First-principles data

When RbErTe2 (R-3m) is calculated with DFT-PBEsol, the net magnetic moment μ is 0.70 Bohr magnetons per atom.
When orthorhombic Ta<sub>4</sub>Pt intermetallic (Fmmm) is calculated with DFT-r2SCAN, the lowest zone-centre optic mode frequency (negative when imaginary) is 44.30 1/cm.